Calculated properties

According to vdW-DF2, the (010) surface of orthorhombic SrAu2SiSe4 (I222) (19.3 Å thick film) has an electron affinity of 4.5 eV.